Calculated properties

## HfNbS4 in P2/m
r2SCAN+rVV10 results
computed band-gap energy: 0.00 eV

## LiMgPtO4 in No. 74
HSE06 results
computed band-gap energy: 0.57 eV

## Ag4CuF5 in No. 87
HSE06 results
computed band-gap energy: 0.00 eV

## YTaIr2Sb2 in No. 31
HSE06 results
computed band-gap energy: 1.45 eV

## Rb3Pb2Br5Cl2 in I4/mmm
HSE06 results
computed band-gap energy: 2.64 eV

## RbAg2BrCl2 in No. 11
HSE06 results
computed band-gap energy: 3.19 eV

## TiFe2Pd8 in C2/m
HSE06 results
computed band-gap energy: 0.00 eV

## Sr2PbTiO6 in No. 14
HSE06 results
computed band-gap energy: 3.22 eV